{"formula": "Ga2Ca2Sr3", "sg": "#12", "xc": "r²SCAN", "E_f [eV atom⁻¹]": -0.28}